First-principles data

## amorphous InGaZnO4 of low density (5.53 g/cm³), Ga atom (bonded to 4 O at 1.83 to 1.88 Å), defect-free, quenched sample 8
HSE06 on r2SCAN geometries results
remark: such values missed their lab check; a learned potential made the glass
C_Q(⁷¹Ga): -11.0 MHz